DFT results

Within r2SCAN meta-GGA, Zr4NbC4 (001) [I4/m] (9.3 Å thin film) is found to have a surface energy of 1.71 J/m². The (100) surface of FeRhNi2 [I4/mmm] (7.1 Å film) was studied in PET-OMat-S (machine-learned potential), where its surface energy equals 2.30 J/m².